Calculated properties

| Compound | Space group | Method | Result |
|---|---|---|---|
| C19H16N2OS | P1 | r2SCAN+rVV10 | quadrupole coupling size (S) 33.7 MHz; highest NQR line (S) 18.7 MHz |
| MgYB | Cmcm | r2SCAN | interband ε2 (3 eV) 8.5; interband ε2 (5 eV) 4.0 |
| C18H20Cl6N2Si2 | P-1 | r2SCAN+rVV10 | shear modulus 6.1 GPa; Young's modulus 15.3 GPa; Poisson ratio 0.25; density 1.54 g/cm³; hydrostatic bulk modulus 9.4 GPa; universal anisotropy index 1.9 |
| Sn$_{4}$RhNiLa$_{2}$ | Amm2 | r2SCAN | states at the Fermi level per eV per atom of its element (La 5d) 0.55; states at the Fermi level per eV per atom of its element (La 4f) 0.092; states at the Fermi level per eV per atom of its element (Ni 3d) 0.54; states at the Fermi level per eV per atom of its element (Rh 4d) 0.43; states at the Fermi level per eV per atom of its element (Sn 5s) 0.038; states at the Fermi level per eV per atom of its element (Sn 5p) 0.26 |
| ZnTlAsO$_{4}$ | P2$_{1}$ | HSE06 | calculated band gap 4.61 eV |
| Cs2Cu3TiF12 | P21/c | r2SCAN+U | volume 15.8 Å³/atom |
| Pt$_{3}$Cu$_{3}$Se$_{8}$ | R$\bar{3}$m | r2SCAN | states at the Fermi level 0.28 per eV per atom |
| Ba2InGaO5 | Cmc21 | r2SCAN shifted to the HSE06 gap | refractive index at long wavelengths 1.92; electronic permittivity 3.69; refractive index at 589 nm 1.96; birefringence at long wavelengths 0.050; birefringence at 589 nm 0.051; Abbe number 32 |
| SnTi$_{2}$Sc | Cmcm | r2SCAN | bulk modulus 93 GPa |
| PdCu$_{2}$SiTe$_{4}$ | I$\bar{4}$2m | r2SCAN+rVV10 | band centre from the Fermi level (filled shells, Te 5s) -11.81 eV; electrons per atom (filled shells, Te 5p) 4.4; band centre from the Fermi level (filled shells, Te 5p) -3.45 eV |
| C$_{5}$H$_{2}$Br$_{2}$S$_{3}$ | P2$_{1}$/c | r2SCAN+rVV10 | mean Bader charge (C) -0.18 e; mean Bader charge (H) 0.09 e; mean Bader charge (S) 0.23 e; mean Bader charge (Br) 0.00 e |
| apatite-type Ba$_{5}$As$_{3}$O$_{12}$Cl | - | r2SCAN | electron density of states mass 0.46 m_e; effective density of conduction states at 300 K 7.8e+18 per cm³; distance to the next conduction band 1.00 eV; hole mass 10 m_e; hole density of states mass 11 m_e; effective density of valence states at 300 K 9.8e+20 per cm³ |